Relaxed structures from a DFT study of the reaction H(g) + F* → HF(g) (abstraction by a radical) at a surface C atom on otherwise H-covered diamond(001)-2×1

They can include metastable forms and reference structures, such as a clean host or a free molecule. Learned potentials proposed many of the starting structures, and made any amorphous part.

A slab (C112FH31), relaxed in r2SCAN+rVV10 with the first 48 atoms held:
144
Lattice="10.0618 0 0 0 10.0618 0 0 0 20" pbc="T T F"
H 0 2.59 6
H 2.515 2.59 6
H 5.031 2.59 6
H 7.546 2.59 6
H 0 4.957 6
H 2.515 4.957 6
H 5.031 4.957 6
H 7.546 4.957 6
H 0 7.62 6
H 2.515 7.62 6
H 5.031 7.62 6
H 7.546 7.62 6
H 0 9.988 6
H 2.515 9.988 6
H 5.031 9.988 6
H 7.546 9.988 6
C 0 2.973 7.01
C 2.515 2.973 7.01
C 5.031 2.973 7.01
C 7.546 2.973 7.01
C 0 4.573 7.01
C 2.515 4.573 7.01
C 5.031 4.573 7.01
C 7.546 4.573 7.01
C 0 8.004 7.01
C 2.515 8.004 7.01
C 5.031 8.004 7.01
C 7.546 8.004 7.01
C 0 9.604 7.01
C 2.515 9.604 7.01
C 5.031 9.604 7.01
C 7.546 9.604 7.01
C 1.258 0 7.785
C 3.773 0 7.785
C 6.289 0 7.785
C 8.804 0 7.785
C 1.258 2.515 7.785
C 3.773 2.515 7.785
C 6.289 2.515 7.785
C 8.804 2.515 7.785
C 1.258 5.031 7.785
C 3.773 5.031 7.785
C 6.289 5.031 7.785
C 8.804 5.031 7.785
C 1.258 7.546 7.785
C 3.773 7.546 7.785
C 6.289 7.546 7.785
C 8.804 7.546 7.785
C 1.265 1.258 8.622
C 3.765 1.258 8.623
C 6.296 1.258 8.623
C 8.797 1.258 8.622
C 1.265 6.289 8.622
C 3.765 6.289 8.623
C 6.296 6.289 8.623
C 8.797 6.289 8.622
C 1.267 3.773 8.782
C 3.763 3.773 8.782
C 6.299 3.773 8.782
C 8.795 3.773 8.782
C 1.267 8.804 8.783
C 3.764 8.804 8.783
C 6.298 8.804 8.782
C 8.795 8.804 8.782
C 0 1.258 9.498
C 5.03 1.257 9.498
C 0 6.289 9.497
C 5.031 6.289 9.498
C 2.515 1.258 9.598
C 7.547 1.258 9.598
C 0 3.773 9.586
C 5.032 3.773 9.585
C 2.515 6.289 9.598
C 7.547 6.289 9.598
C 0 8.804 9.586
C 5.031 8.804 9.586
C 2.515 3.773 9.686
C 7.547 3.773 9.686
C 2.516 8.804 9.687
C 7.546 8.804 9.687
C 0 0.015 10.393
C 5.031 0.015 10.393
C 0 2.5 10.392
C 5.033 2.501 10.392
C 0 5.046 10.392
C 5.033 5.045 10.392
C 0 7.532 10.393
C 5.031 7.532 10.393
C 2.515 0.013 10.573
C 7.547 0.013 10.572
C 2.512 2.503 10.572
C 7.548 2.502 10.571
C 2.512 5.043 10.572
C 7.548 5.044 10.572
C 2.515 7.534 10.573
C 7.547 7.534 10.572
C 1.168 0.015 11.383
C 3.863 0.016 11.383
C 6.2 0.014 11.383
C 8.893 0.014 11.383
C 1.167 2.502 11.383
C 3.86 2.499 11.382
C 6.204 2.5 11.382
C 8.893 2.501 11.382
C 1.167 5.045 11.383
C 3.86 5.048 11.382
C 6.204 5.046 11.382
C 8.894 5.045 11.382
C 1.168 7.532 11.383
C 3.863 7.531 11.383
C 6.2 7.532 11.383
C 8.894 7.532 11.383
C 0.812 1.258 12.207
C 4.222 1.258 12.212
C 5.844 1.258 12.208
C 9.25 1.258 12.207
C 0.81 3.773 12.182
C 4.233 3.773 12.155
C 5.847 3.773 12.174
C 9.249 3.773 12.179
C 0.812 6.288 12.207
C 4.222 6.288 12.212
C 5.844 6.289 12.208
C 9.25 6.289 12.207
C 0.813 8.804 12.18
C 4.218 8.804 12.181
C 5.844 8.804 12.18
C 9.249 8.804 12.18
H 1.248 1.261 13.211
H 3.789 1.259 13.214
H 6.279 1.259 13.212
H 8.815 1.259 13.211
H 1.239 3.773 13.185
H 6.227 3.773 13.2
H 8.823 3.773 13.187
H 1.247 6.285 13.211
H 3.789 6.287 13.214
H 6.279 6.289 13.212
H 8.815 6.288 13.211
H 1.237 8.805 13.189
H 3.794 8.805 13.189
H 6.268 8.804 13.189
H 8.825 8.804 13.189
F 3.703 3.773 13.451

A slab (C112FH31), relaxed in r2SCAN+rVV10 with the first 48 atoms held:
144
Lattice="10.0618 0 0 0 10.0618 0 0 0 22.5" pbc="T T F"
H 0 2.59 6
H 2.515 2.59 6
H 5.031 2.59 6
H 7.546 2.59 6
H 0 4.957 6
H 2.515 4.957 6
H 5.031 4.957 6
H 7.546 4.957 6
H 0 7.62 6
H 2.515 7.62 6
H 5.031 7.62 6
H 7.546 7.62 6
H 0 9.988 6
H 2.515 9.988 6
H 5.031 9.988 6
H 7.546 9.988 6
C 0 2.973 7.01
C 2.515 2.973 7.01
C 5.031 2.973 7.01
C 7.546 2.973 7.01
C 0 4.573 7.01
C 2.515 4.573 7.01
C 5.031 4.573 7.01
C 7.546 4.573 7.01
C 0 8.004 7.01
C 2.515 8.004 7.01
C 5.031 8.004 7.01
C 7.546 8.004 7.01
C 0 9.604 7.01
C 2.515 9.604 7.01
C 5.031 9.604 7.01
C 7.546 9.604 7.01
C 1.258 0 7.785
C 3.773 0 7.785
C 6.289 0 7.785
C 8.804 0 7.785
C 1.258 2.515 7.785
C 3.773 2.515 7.785
C 6.289 2.515 7.785
C 8.804 2.515 7.785
C 1.258 5.031 7.785
C 3.773 5.031 7.785
C 6.289 5.031 7.785
C 8.804 5.031 7.785
C 1.258 7.546 7.785
C 3.773 7.546 7.785
C 6.289 7.546 7.785
C 8.804 7.546 7.785
C 1.265 1.258 8.622
C 3.765 1.258 8.623
C 6.296 1.258 8.623
C 8.797 1.258 8.622
C 1.265 6.289 8.622
C 3.765 6.289 8.623
C 6.296 6.289 8.623
C 8.797 6.289 8.622
C 1.267 3.773 8.782
C 3.763 3.773 8.782
C 6.299 3.773 8.782
C 8.795 3.773 8.782
C 1.267 8.804 8.783
C 3.764 8.804 8.783
C 6.298 8.804 8.782
C 8.795 8.804 8.782
C 0 1.258 9.498
C 5.03 1.257 9.498
C 0 6.289 9.497
C 5.031 6.289 9.498
C 2.515 1.258 9.598
C 7.547 1.258 9.598
C 0 3.773 9.586
C 5.032 3.773 9.585
C 2.515 6.289 9.598
C 7.547 6.289 9.598
C 0 8.804 9.586
C 5.031 8.804 9.586
C 2.515 3.773 9.686
C 7.547 3.773 9.686
C 2.516 8.804 9.687
C 7.546 8.804 9.687
C 0 0.015 10.393
C 5.031 0.015 10.393
C 0 2.5 10.392
C 5.033 2.501 10.392
C 0 5.046 10.392
C 5.033 5.045 10.392
C 0 7.532 10.393
C 5.031 7.532 10.393
C 2.515 0.013 10.573
C 7.547 0.013 10.572
C 2.512 2.503 10.572
C 7.548 2.502 10.571
C 2.512 5.043 10.572
C 7.548 5.044 10.572
C 2.515 7.534 10.573
C 7.547 7.534 10.572
C 1.168 0.015 11.383
C 3.863 0.016 11.383
C 6.2 0.014 11.383
C 8.893 0.014 11.383
C 1.167 2.502 11.383
C 3.86 2.499 11.382
C 6.204 2.5 11.382
C 8.893 2.501 11.382
C 1.167 5.045 11.383
C 3.86 5.048 11.382
C 6.204 5.046 11.382
C 8.894 5.045 11.382
C 1.168 7.532 11.383
C 3.863 7.531 11.383
C 6.2 7.532 11.383
C 8.894 7.532 11.383
C 0.812 1.258 12.207
C 4.222 1.258 12.212
C 5.844 1.258 12.208
C 9.25 1.258 12.207
C 0.81 3.773 12.182
C 4.233 3.773 12.155
C 5.847 3.773 12.174
C 9.249 3.773 12.179
C 0.812 6.288 12.208
C 4.222 6.288 12.212
C 5.844 6.289 12.208
C 9.25 6.289 12.207
C 0.813 8.804 12.18
C 4.218 8.804 12.181
C 5.844 8.804 12.18
C 9.249 8.804 12.18
H 1.248 1.261 13.211
H 3.789 1.259 13.214
H 6.279 1.259 13.212
H 8.815 1.259 13.211
H 1.239 3.773 13.185
H 6.227 3.773 13.2
H 8.823 3.773 13.187
H 1.247 6.285 13.211
H 3.789 6.287 13.214
H 6.279 6.289 13.212
H 8.815 6.288 13.211
H 1.237 8.805 13.189
H 3.794 8.805 13.189
H 6.268 8.804 13.189
H 8.825 8.804 13.189
F 3.703 3.773 13.451
